Compound & Symmetry & Case & Functional & Electronic density of states near the Fermi level (within about 0.2 eV) [states/eV per atom] \\
\hline
As2 Mo1 Nb1 & P-3m1 & (10-10)-oriented surface, t$_{film}$ = 11.5 Å & RPBE & 0.555 \\